DFT results

With AM05, we obtain for Al4CuIrNi2 [Pmm2, no. 25] (remark: doubtful: the k-mesh, or the interpolation on it, may be too coarse) an electronic DOS in a window of about ±0.2 eV centered on the Fermi energy of 0.287 states/eV per atom.

Calculations on Se6Ti2Zr [P-3m1, no. 164] (-3.6% strain along the [1-100] axis, no transverse cell relaxation) with HSE06+D3(BJ) yield an electronic DOS in a window of about ±0.2 eV centered on the Fermi energy of 0.114 states/eV per atom, an elastic strain energy of 11.49 meV/atom and a stress along the uniaxial loading direction (positive for tension) of -4.851 GPa.

With SCAN, we obtain for AlCuRu [P4/nmm, no. 129] (cell parameters taken from FeCuAl) an electronic DOS in a window of about ±0.2 eV centered on the Fermi energy of 0.714 states/eV per atom.

Calculations on O5TiW [Amm2, no. 38] with optB88-vdW yield an electronic DOS in a window of about ±0.2 eV centered on the Fermi energy of 0.112 states/eV per atom.

Calculations on AuBi3Co [P21/m, no. 11] (under biaxial strain of +1% in the (001) plane) with rev-vdW-DF2 yield an electronic DOS in a window of about ±0.2 eV centered on the Fermi energy of 0.615 states/eV per atom.

With DFT (LDA), we obtain for BaSi [Cmcm, no. 63] an electronic DOS in a window of about ±0.2 eV centered on the Fermi energy of 0.353 states/eV per atom.

With MS-B86bl, we obtain for LaNb2Ru3 [P4/mmm] an electronic DOS in a window of about ±0.2 eV centered on the Fermi energy of 0.650 states/eV per atom.

With DFT-PBEsol, we obtain for LaRhSi [P4/nmm] (on the lattice of CaRhSi) an electronic DOS in a window of about ±0.2 eV centered on the Fermi energy of 0.728 states/eV per atom.

Calculations on Nb3Mo3N4 [P4mm] with vdW-DF-cx yield an electronic DOS in a window of about ±0.2 eV centered on the Fermi energy of 0.389 states/eV per atom.

Calculations on CaN3Ti2 [Immm, no. 71] with HSE03 yield an electronic DOS in a window of about ±0.2 eV centered on the Fermi energy of 0.328 states/eV per atom.

With WC, we obtain for HfPdRh2 [P4/mmm, no. 123] an electronic DOS in a window of about ±0.2 eV centered on the Fermi energy of 0.883 states/eV per atom and a mean carrier speed at the Fermi energy of 3.838 10⁵ m/s.

Calculations on InRuZr2 [P4/mmm, no. 123] (under an applied pressure of 8 GPa) with DFT-PBEsol yield an electronic DOS in a window of about ±0.2 eV centered on the Fermi energy of 0.771 states/eV per atom and a mean carrier speed at the Fermi energy of 2.750 10⁵ m/s.

With DFT-PBEsol, we obtain for CCrV [P3m1, no. 156] an electronic DOS in a window of about ±0.2 eV centered on the Fermi energy of 0.545 states/eV per atom, a mean carrier speed at the Fermi energy of 3.593 10⁵ m/s, a Hill-averaged shear modulus G_H of 156.8 GPa, a Young's modulus (Voigt–Reuss–Hill average) of 389.1 GPa, an elastic tensor component C11 of 514.9 GPa and an elastic tensor component C12 of 111.1 GPa.

Calculations on MoV [Fd-3m, no. 227] with SCAN yield an electronic DOS in a window of about ±0.2 eV centered on the Fermi energy of 0.855 states/eV per atom and a mean carrier speed at the Fermi energy of 5.251 10⁵ m/s.

Calculations on Ti4SiC2Sb [P-6m2] with DFT-PBEsol yield an electronic DOS in a window of about ±0.2 eV centered on the Fermi energy of 0.489 states/eV per atom.

Calculations on Sc2SiTe [R-3m, no. 166] (under biaxial strain of +1% in the (10-10) plane) with DFT-HSE06 yield an electronic DOS in a window of about ±0.2 eV centered on the Fermi energy of 0.116 states/eV per atom, an elastic strain energy of 1.933 meV/atom and a direction-averaged in-plane stress σ_ip (positive for tension) of 1.345 GPa.

Calculations on Cu2Ni [I4/mmm, no. 139] with DFT-PBEsol yield an electronic DOS in a window of about ±0.2 eV centered on the Fermi energy of 0.663 states/eV per atom and a mean carrier speed at the Fermi energy of 4.471 10⁵ m/s.

Calculations on C2VW [Amm2, no. 38] with AM05 yield an electronic DOS in a window of about ±0.2 eV centered on the Fermi energy of 0.736 states/eV per atom.

With DFT-HSE06, we obtain for Ag3FH2 [Immm, no. 71] (under an applied pressure of 1.5 GPa) an electronic DOS in a window of about ±0.2 eV centered on the Fermi energy of 0.033 states/eV per atom.

With r²SCAN+rVV10, we obtain for AlNbNi2 [P4/mmm, no. 123] (cell parameters taken from NbPd2Al) an electronic DOS in a window of about ±0.2 eV centered on the Fermi energy of 0.831 states/eV per atom, a mean carrier speed at the Fermi energy of 3.657 10⁵ m/s, a Drude plasma energy ħω_p averaged over directions of 5.377 eV, an intraband plasma energy for polarisation parallel to the basal plane of 5.767 eV, a c-axis Drude plasma frequency of 4.499 eV and a bulk resistivity × MFP, directional mean of 8.235 10⁻¹⁶ Ω m².

With SOGGA, we obtain for tetragonal C2Y [I4/mmm, no. 139] ((001) plane strained biaxially by +2%, remaining dimensions unchanged) an electronic DOS in a window of about ±0.2 eV centered on the Fermi energy of 0.254 states/eV per atom, a mean carrier speed at the Fermi energy of 9.399 10⁵ m/s, an elastic strain energy of 8.702 meV/atom and a direction-averaged in-plane stress σ_ip (positive for tension) of 5.113 GPa.

Calculations on Cu2S3TeV [Cm, no. 8] (under biaxial strain of +0.75% in the (001) plane) with rVV10 yield an electronic DOS in a window of about ±0.2 eV centered on the Fermi energy of 0.593 states/eV per atom, an elastic strain energy of 0.605 meV/atom and a direction-averaged in-plane stress σ_ip (positive for tension) of 0.577 GPa.

Calculations on rock-salt ZrS [Fm-3m] with DFT-r2SCAN yield an electronic DOS in a window of about ±0.2 eV centered on the Fermi energy of 0.664 states/eV per atom and a mean carrier speed at the Fermi energy of 8.315 10⁵ m/s.

With AM05, we obtain for WCo5 [P-62m] (on the lattice of CuCo5) an electronic DOS in a window of about ±0.2 eV centered on the Fermi energy of 1.178 states/eV per atom, a spin polarisation of the electronic states near the Fermi level of -19.52 % and a maximum site-projected spin moment of 0.703 μ_B.

Calculations on Sc2SeTe [P-6m2, no. 187] with r²SCAN-L yield an electronic DOS in a window of about ±0.2 eV centered on the Fermi energy of 0.727 states/eV per atom, a mean carrier speed at the Fermi energy of 2.661 10⁵ m/s and an E − E(P63/mmc) of 59.11 meV/atom.

Calculations on Cr2Ta [Fd-3m, no. 227] (under biaxial strain of +2.25% in the (111) plane) with DFT-r2SCAN yield an electronic DOS in a window of about ±0.2 eV centered on the Fermi energy of 0.871 states/eV per atom, an elastic strain energy of 15.57 meV/atom and a direction-averaged in-plane stress σ_ip (positive for tension) of 7.921 GPa.

Calculations on AlBaSn [P-6m2, no. 187] with SCAN yield an electronic DOS in a window of about ±0.2 eV centered on the Fermi energy of 0.469 states/eV per atom and a mean carrier speed at the Fermi energy of 5.258 10⁵ m/s.

With DFT-PBEsol, we obtain for V4GaSnC2 [P-6m2] an electronic DOS in a window of about ±0.2 eV centered on the Fermi energy of 0.619 states/eV per atom, a Hill-averaged shear modulus G_H of 112.1 GPa, a Young's modulus (Voigt–Reuss–Hill average) of 278.7 GPa, an elastic tensor component C11 of 322.3 GPa, an elastic tensor component C12 of 100.0 GPa and an elastic tensor component C13 of 119.7 GPa.

Calculations on Bi2Li3Sc [P-3m1, no. 164] with DFT-HSE06 yield an electronic DOS in a window of about ±0.2 eV centered on the Fermi energy of 0.083 states/eV per atom.

With DFT-HSE06, we obtain for CHf2N2Nb [Imm2, no. 44] an electronic DOS in a window of about ±0.2 eV centered on the Fermi energy of 0.247 states/eV per atom.

With vdW-DF3-opt2, we obtain for In2LaPdSi [Imm2, no. 44] an electronic DOS in a window of about ±0.2 eV centered on the Fermi energy of 0.260 states/eV per atom.

With WC, we obtain for GeRhSc [P-62m, no. 189] (cell parameters taken from ScCuGe) an electronic DOS in a window of about ±0.2 eV centered on the Fermi energy of 0.413 states/eV per atom.